DFT results

Within DFT (LDA), (Mg, Hf)-codoped w-GaN with Mg on 16.7% and Hf on 16.7% of cation sites (fully relaxed Ga32Mg8Hf8N48 supercell, one special quasi-random structure) (remark: not checked against measurements) is found to have a thickness-extensional coupling factor squared, k_t² of 9.5 %.
Y-substituted wurtzite GaN (33.3% cation-site substitution) ((0001) film, εxx = εyy = -1%, single SQS cell (Ga32Y16N48)) was studied in DFT-PBEsol (remark: not checked against measurements), where its thickness-extensional coupling factor squared, k_t² equals 8.6 %.
Within DFT-r2SCAN, wurtzite Al0.67Sc0.33N:Zn (18.8% of cation sites) with compensating N vacancies (6.25% of N sites) (fully relaxed Al23Sc16Zn9N45 supercell, one special quasi-random structure) (remark: the same calculation in r2SCAN+rVV10 missed its lab check) is found to have a thickness-extensional coupling factor squared, k_t² of 20.6 %.
wz-GaN with Ge and compensating vacancies on 12.5% and 4.17% of the cation lattice sites, respectively (fully relaxed Ga40Ge6N48 supercell, one special quasi-random structure) was studied in DFT-HSE06 (remark: not checked against measurements), where its thickness-extensional coupling factor squared, k_t² equals 1.8 %.
Within DFT-r2SCAN, Sc-substituted wurtzite GaN (16.7% cation-site substitution) ((0001) film, εxx = εyy = 0%, single SQS cell (Ga40Sc8N48)) (remark: not checked against measurements) is found to have a thickness-extensional coupling factor squared, k_t² of 3.8 %.
hexagonal wurtzite AlN with compensating cation and N vacancies at sublattice site fractions of 2.08% and 2.08% respectively (variable-cell relaxation to zero stress, Al47N47 supercell) was studied in DFT-r2SCAN (remark: the same calculation in r2SCAN+rVV10 missed its lab check), where its thickness-extensional coupling factor squared, k_t² equals 7.0 %.
Within DFT-r2SCAN, Sc-substituted wurtzite GaN (50% cation-site substitution) ((0001) film, εxx = εyy = +2%, single SQS cell (Ga24Sc24N48)) (remark: not checked against measurements) is found to have a thickness-extensional coupling factor squared, k_t² of 37.7 %.
Ca-substituted wurtzite Zn0.67Mg0.33O (4.17% cation-site substitution) (fully relaxed Zn30Mg16Ca2O48 supercell, one special quasi-random structure) was studied in DFT-r2SCAN (remark: not checked against measurements), where its thickness-extensional coupling factor squared, k_t² equals 14.1 %.
Within DFT (LDA), wurtzite GaN ((0001) film at +2% biaxial strain) (remark: not checked against measurements) is found to have a thickness-extensional coupling factor squared, k_t² of 2.9 %.
Within DFT-PBEsol, (Ca, Zr)-codoped w-AlN with Ca on 16.7% and Zr on 16.7% of cation sites ((0001) film, εxx = εyy = 0%, single SQS cell (Al32Ca8Zr8N48)) (remark: the same calculation in r2SCAN+rVV10 missed its lab check) is found to have a thickness-extensional coupling factor squared, k_t² of 12.9 %.
Within DFT (LDA), wurtzite AlN with Ca on 25% of the cation sites and Hf on 25% of the cation sites (stress-free, one quasi-random Al24Ca12Hf12N48 cell) (remark: the same calculation in r2SCAN+rVV10 missed its lab check) is found to have a thickness-extensional coupling factor squared, k_t² of 33.1 %.
(Mg, Ta)-codoped w-GaN with Mg on 8.33% and Ta on 4.17% of cation sites (fully relaxed Ga42Mg4Ta2N48 supercell, one special quasi-random structure) was studied in DFT-r2SCAN (remark: not checked against measurements), where its thickness-extensional coupling factor squared, k_t² equals 2.1 %.